Computed values

## trigonal BaLu$_{2}$O$_{3}$ (space group P$\bar{3}$m1)
AM05 results
ΔE$_{f}$: -2.8 eV/atom

## TaTi4CN4 (space group P3m1)
AM05 results
remark: doubtful: it includes the strain energy of another functional's geometry
ΔE$_{f}$: -1.2 eV/atom

## monoclinic WVN (space group P2/m)
r2SCAN+SOC results
ΔE$_{f}$: -0.5 eV/atom

## ZrTaRu2 (space group P4/mmm)
DFT-HSE06 results
ΔE$_{f}$: -0.7 eV/atom

## monoclinic Ta$_{2}$Nb$_{4}$Mo$_{3}$W$_{3}$ (space group Cm)
SevenNet-l3i5 (machine-learned potential) results
ΔE$_{f}$: -0.1 eV/atom

## cubic Cs$_{2}$NaAlH$_{6}$ (space group Fm$\bar{3}$m)
PBEsol+D3(BJ) results
remark: doubtful: it includes the strain energy of another functional's geometry
ΔE$_{f}$: -0.3 eV/atom

## monoclinic Na$_{4}$AuI$_{2}$Cl (space group P2/m)
r2SCAN+D3(BJ)-ATM+SOC results
ΔE$_{f}$: -1.3 eV/atom

## orthorhombic MoRuNi$_{2}$ (space group Pmm2)
DFT-r2SCAN results
ΔE$_{f}$: 0.0 eV/atom

## rhombohedral CsRhSe$_{2}$ (space group R$\bar{3}$m)
PET-OMat-S (machine-learned potential) results
ΔE$_{f}$: -0.7 eV/atom

## tetragonal Cs$_{2}$TaOCl$_{5}$ (space group I4mm)
DFT (LDA) results
ΔE$_{f}$: -2.3 eV/atom

## Nb3Rh (space group Pm-3n)
DFT-PBEsol results
ΔE$_{f}$: -0.3 eV/atom

## tetragonal Cd$_{2}$GeTe$_{4}$ (space group I$\bar{4}$)
DFT-PBEsol results
ΔE$_{f}$: -0.2 eV/atom